VRh8 in I4/mmm / r2SCAN meta-GGA / vanadium 3d density of states at the Fermi energy per eV per vanadium atom 0.57 / rhodium 4d density of states at the Fermi energy per eV per rhodium atom 0.90
CaSc2S4 in Cmcm, no. 63 / r2SCAN meta-GGA / hole effective mass along the c axis 0.41 m0 / hole effective mass along the b axis 1.3 m0 / effective hole mass parallel to a 2.4 m0
Mg2Ga2Se5 in P-3m1, no. 164 / r2SCAN+rVV10 / m_e* (∥ ab) 0.14 m0 / m_e* along c 0.25 m0
Ta2Nb in I4/mmm, no. 139 / r2SCAN meta-GGA / DOS at the Fermi level (SOC included) 1.30 per eV per atom / spin-orbit-corrected cohesive energy E_coh 7.13 eV atom⁻¹
Tl4Nd3BiS8 in R-3m, no. 166 / r2SCAN+rVV10 / conduction-band density-of-states effective mass 0.78 m0 / CB effective density of states at 300 K 1.7e+19 cm^-3 / E_CB2 − E_CB1 0.00 eV / effective hole mass 0.38 m0 / density of states effective mass of holes 0.39 m0 / effective density of states at the valence band edge at 300 K 6e+18 cm^-3
RuI2Br in Amm2, no. 38 / r2SCAN+rVV10 / modulus of the bromine nuclear quadrupole coupling e²Qq/h 326 MHz / highest-frequency Br NQR line 163 MHz
Cs4Au3 in I-43d / r2SCAN meta-GGA / per-atom electron population of the occupied Cs(5p) states 6.0 / DOS-weighted average of E − E_F over occupied Cs 5p states -10.73 eV / per-atom electron population of the occupied Au(5d) states 9.9 / DOS-weighted average of E − E_F over occupied Au 5d states -4.22 eV
BaPd4Si4 in I4/m / r2SCAN meta-GGA / mean Bader charge on barium atoms 1.35 e / mean Bader charge on palladium atoms -0.89 e / mean Bader charge on silicon atoms 0.55 e
IrTaO4 in I41md / r2SCAN meta-GGA / shear elastic modulus 87.5 GPa / Young's modulus (Y) 236 GPa / Poisson's ratio ν 0.35 / theoretical density 10.7 g cm⁻³ / bulk modulus 265 GPa / A^U 3.1
ordered Zn7Ga0.5Al0.5 in P4/mmm, no. 123 / r2SCAN meta-GGA / mean atoms-in-molecules (AIM) basin volume for Zn 14.7 Å3 / mean atoms-in-molecules (AIM) basin volume for Ga 16.4 Å3 / mean atoms-in-molecules (AIM) basin volume for Al 12.8 Å3
Ir2CoGa in Fm-3m, no. 225 / r2SCAN meta-GGA / site-resolved magnetic moment (Ir) 0.33 Bohr magnetons / site-resolved magnetic moment (Co) 2.07 Bohr magnetons
BaVN2 in Cmce, no. 64 / r2SCAN meta-GGA / hole effective mass along the b axis 1.5 m0 / effective hole mass parallel to a 1.7 m0 / hole effective mass along the c axis 2.3 m0
SrAl3CmO7 in Cmm2, no. 35 / r2SCAN meta-GGA / m_e* along b 0.45 m0 / m_e* along c 0.48 m0 / electron effective mass m_e* along the a direction 0.50 m0
La3GaSi2 in Pnma, no. 62 / r2SCAN meta-GGA / atomic volume 27 A^3/atom
manganese(III) oxychloride in P2_1/m, no. 11 / HSE06 hybrid DFT / magnitude of the largest Mn magnetic moment within atomic spheres 3.34 Bohr magnetons
CrFe4Co10Ge5 in R-3m, no. 166 / r2SCAN meta-GGA / minimum iron–cobalt bond distance d_min 2.42 angstrom / minimum cobalt–germanium bond distance d_min 2.43 angstrom / minimum chromium–cobalt bond distance d_min 2.48 angstrom
MnPd5Au6 in Immm / r2SCAN meta-GGA / net magnetization 0.0 μB per atom
Sb6O13 in P21/m / r2SCAN meta-GGA / CBM effective mass 0.58 m0
Rh5GaB2 in Immm, no. 71 / r2SCAN meta-GGA / electric field gradient (EFG) V_zz at gallium nuclei 5.73 ×10²¹ V/m² / EFG asymmetry parameter η at the Ga site 0.40 / modulus of the gallium nuclear quadrupole coupling e²Qq/h 23.7 MHz / highest-frequency Ga NQR line 12.2 MHz / electric field gradient (EFG) V_zz at boron nuclei -0.37 ×10²¹ V/m² / EFG asymmetry parameter η at the B site 0.10
SmYNCl3 in C2/m, no. 12 / r2SCAN meta-GGA / atomic volume 24 A^3/atom
RhInGa in P-62m / r2SCAN meta-GGA / E_form -0.4 eV atom⁻¹
LaPdAg4 in F-43m, no. 216 / r2SCAN meta-GGA / shear elastic modulus 27.2 GPa / Young's modulus (Y) 74.3 GPa / Poisson's ratio ν 0.37 / theoretical density 9.45 g cm⁻³ / bulk modulus 93.6 GPa / A^U 0.00
Sr2InMoO6 in P21/c / r2SCAN+U / site-resolved magnetic moment (Mo) 0.53 Bohr magnetons
Ni3IrGa4 in I4/mmm / r2SCAN meta-GGA / atomic volume 13 A^3/atom